First-principles data

We ran LAK on r2SCAN geometries on Se-substituted In₂O₃ (Ia-3, 1.04% of O atoms replaced, dopant density 4.8×10²⁰ cm⁻³) (periodically repeated neutral dopants, lattice constants fixed at the undoped r2SCAN values, no SOC) (remark: the same calculation in HSE06 missed its lab check; other states lie between the host-like edges) and found that its theoretical energy gap change due to doping, between the band edges of host character is 0.057 eV.

When Si3Ge (P-4m2) with Pb on 12.5% of the Ge sites (1.5×10²¹ cm⁻³) (ordered alloy, periodic array of neutral dopants, at the undoped r2SCAN lattice, no spin-orbit coupling) is calculated with TASK on r2SCAN geometries (remark: the same calculation in HSE06 missed its lab check), the theoretical energy gap change due to doping, between the band edges of host character is -0.241 eV.

We ran r2SCAN on r2SCAN+rVV10 geometries on Te-doped 2H-WSe₂ (P63/mmc) with 2.08% of Se sites substituted (6.7×10²⁰ cm⁻³) (layered bulk, periodic dopants (q = 0), undoped r2SCAN+rVV10 cell, w/o SOC) (remark: the same calculation in HSE06 missed its lab check) and found that its theoretical energy gap change due to doping, between the band edges of host character is -0.015 eV.

When V-doped 2H-MoS₂ (P63/mmc) with 3.12% of Mo sites substituted (5.8×10²⁰ cm⁻³) (layered bulk, periodic dopants (q = 0), undoped r2SCAN+rVV10 cell, w/o SOC) is calculated with r2SCAN on r2SCAN+rVV10 geometries (remark: the same calculation in HSE06 missed its lab check), the theoretical energy gap change due to doping, between the band edges of host character is -0.038 eV.

We ran HSE06 on r2SCAN geometries on α-Ga2O3 (R-3c) with Hf on 3.12% of the Ga sites (1.3×10²¹ cm⁻³) (periodic array of neutral dopants, at the undoped r2SCAN lattice, no spin-orbit coupling) (remark: this method missed its lab check) and found that its theoretical energy gap change due to doping, between the band edges of host character is -0.011 eV.

When CdSe:Br (wurtzite, P6₃mc) with Br replacing 1.39% of the Se atoms (2.4×10²⁰ cm⁻³) (neutral dopant repeated periodically, cell clamped at the dopant-free r2SCAN+rVV10 lattice, SO coupling ignored) is calculated with DFT (r2SCAN) (remark: the same calculation in HSE06 missed its lab check), the theoretical energy gap change due to doping, between the band edges of host character is -0.006 eV.

We ran HSE06 on r2SCAN geometries on Re-substituted InGaZnO₄ (R3m, 11.1% of the In sublattice, 1.4×10²¹ cm⁻³) (crystalline, Ga and Zn in distinct layers, ordered neutral dopants, lattice constants fixed at pristine r2SCAN values, SOC neglected) (remark: this method missed its lab check) and found that its theoretical energy gap change due to doping, between the band edges of host character is -0.099 eV.

When the F-43m InSb host with nitrogen incorporated at 6.25% of the antimony lattice positions (9.0×10²⁰ cm⁻³) (neutral dopant repeated periodically, cell clamped at the dopant-free r2SCAN+rVV10 lattice, SO coupling ignored) is calculated with TASK on r2SCAN geometries (remark: the same calculation in HSE06 missed its lab check; the doped cell's gap is inverted; the doped cell is a semimetal), the theoretical energy gap change due to doping, between the band edges of host character is -0.756 eV.

We ran LAK on r2SCAN geometries on Si3Ge (P-4m2) with Pb on 1.04% of the Si sites (3.8×10²⁰ cm⁻³) (ordered alloy, periodic array of neutral dopants, site beside 2 Si and 2 Ge, at the undoped r2SCAN lattice, site symmetry mm2, no spin-orbit coupling) (remark: the same calculation in HSE06 missed its lab check; another form is close in energy, and other methods may prefer it) and found that its theoretical energy gap change due to doping, between the band edges of host character is -0.045 eV.

We ran LAK on r2SCAN geometries on InGaZnO4 (R3m) with La on 6.25% of the Ga sites (7.7×10²⁰ cm⁻³) (crystal with Ga and Zn in separate layers, periodic array of neutral dopants, at the undoped r2SCAN lattice, no spin-orbit coupling) (remark: the same calculation in HSE06 missed its lab check) and found that its theoretical energy gap change due to doping, between the band edges of host character is 0.083 eV.

When GaAs (F-43m) with Zr on 1.56% of the Ga sites (3.4×10²⁰ cm⁻³) (periodic array of neutral dopants, at the undoped r2SCAN lattice, no spin-orbit coupling) is calculated with TASK on r2SCAN geometries (remark: the same calculation in HSE06 missed its lab check), the theoretical energy gap change due to doping, between the band edges of host character is 0.065 eV.

We ran LAK on r2SCAN geometries on AlSb (F-43m) with Zn on 6.25% of the Al sites (1.1×10²¹ cm⁻³) (periodic array of neutral dopants, at the undoped r2SCAN+rVV10 lattice, no spin-orbit coupling) (remark: the same calculation in HSE06 missed its lab check) and found that its theoretical energy gap change due to doping, between the band edges of host character is -0.060 eV.

When the F-43m GaAs host with scandium incorporated at 3.12% of the gallium lattice positions (6.9×10²⁰ cm⁻³) (periodically repeated neutral dopants, lattice constants fixed at the undoped r2SCAN values, no SOC) is calculated with DFT (r2SCAN) (remark: the same calculation in HSE06 missed its lab check), the theoretical energy gap change due to doping, between the band edges of host character is 0.120 eV.

We ran TASK on r2SCAN geometries on hydrogen-doped Zn₂SnO₄ (P₄₁₂₂) (H on 1.56% of O sites, 7.7 × 10²⁰ H atoms per cm³) (periodic array of neutral dopants, site beside 3 Zn and 1 Sn, at the undoped r2SCAN lattice, site symmetry 1, no SOC) (remark: the same calculation in HSE06 missed its lab check) and found that its theoretical energy gap change due to doping, between the band edges of host character is 0.090 eV.

When SiGe (F-43m) with Zn on 3.12% of the Ge sites (7.3×10²⁰ cm⁻³) (ordered alloy, periodic array of neutral dopants, at the undoped r2SCAN lattice, no spin-orbit coupling) is calculated with LAK on r2SCAN geometries (remark: the same calculation in HSE06 missed its lab check), the theoretical energy gap change due to doping, between the band edges of host character is -0.180 eV.

We ran HSE06 on r2SCAN geometries on P63mc AlN containing 1.3×10²¹ cm⁻³ of Ga_Al substitutional defects (2.78% of Al sites) (periodically repeated neutral dopants, lattice constants fixed at the undoped r2SCAN values, no SOC) (remark: this method missed its lab check) and found that its theoretical energy gap change due to doping, between the band edges of host character is -0.064 eV.

When crystalline GaAlAs₂ (P-4m2) with 3.4×10²⁰ cm⁻³ of Be impurities at 3.12% Al-site occupancy (chemically ordered alloy, periodic neutral impurities, r2SCAN lattice of the undoped host, spin-orbit coupling neglected) is calculated with TASK on r2SCAN geometries (remark: the same calculation in HSE06 missed its lab check), the theoretical energy gap change due to doping, between the band edges of host character is -0.025 eV.

When the F-43m InSb host with cadmium incorporated at 3.12% of the indium lattice positions (4.5×10²⁰ cm⁻³) (neutral dopant repeated periodically, cell clamped at the dopant-free r2SCAN+rVV10 lattice, SO coupling ignored) is calculated with DFT (r2SCAN) (remark: the same calculation in HSE06 missed its lab check), the theoretical energy gap change due to doping, between the band edges of host character is 0.005 eV.

When anatase TiO₂:H (I41/amd) with H_O on 3.12% of O sites, 1.8×10²¹ cm⁻³ (periodically repeated neutral dopants, lattice constants fixed at the undoped r2SCAN values, no SOC) is calculated with TASK on r2SCAN geometries (remark: the same calculation in HSE06 missed its lab check), the theoretical energy gap change due to doping, between the band edges of host character is 0.189 eV.

We ran DFT (r2SCAN) on GaAlAs2 (P-4m2) with C on 12.5% of the Al sites (1.4×10²¹ cm⁻³) (ordered alloy, periodic array of neutral dopants, at the undoped r2SCAN lattice, no spin-orbit coupling) (remark: not checked against measurements) and found that its theoretical energy gap change due to doping, between the band edges of host character is -0.108 eV.

We ran TASK on r2SCAN geometries on Sr-substituted InGaZnO₄ (R3m, 11.1% of the Zn sublattice, 1.4×10²¹ cm⁻³) (crystalline, Ga and Zn in distinct layers, ordered neutral dopants, lattice constants fixed at pristine r2SCAN values, SOC neglected) (remark: the same calculation in HSE06 missed its lab check) and found that its theoretical energy gap change due to doping, between the band edges of host character is 0.160 eV.

We ran HSE06 on r2SCAN geometries on P63mc ZnO containing 2.6×10²¹ cm⁻³ of Hf_Zn substitutional defects (6.25% of Zn sites) (neutral dopants in a periodic supercell, lattice constants fixed at the undoped r2SCAN values, 3m site symmetry, without SOC) (remark: this method missed its lab check; another form is close in energy, and other methods may prefer it) and found that its theoretical energy gap change due to doping, between the band edges of host character is -0.545 eV.

When InAlP₂ (P-4m2) at a substitutional Si doping level of 1.4×10²¹/cm³ (12.5% of Al positions) (chemically ordered alloy, periodic neutral impurities, r2SCAN lattice of the undoped host, spin-orbit coupling neglected) is calculated with DFT (r2SCAN) (remark: the same calculation in HSE06 missed its lab check), the theoretical energy gap change due to doping, between the band edges of host character is -0.039 eV.

When P63mc GaN containing 1.2×10²¹ cm⁻³ of Sc_Ga substitutional defects (2.78% of Ga sites) (periodically repeated neutral dopants, lattice constants fixed at the undoped r2SCAN values, no SOC) is calculated with DFT (r2SCAN) (remark: the same calculation in HSE06 missed its lab check), the theoretical energy gap change due to doping, between the band edges of host character is 0.109 eV.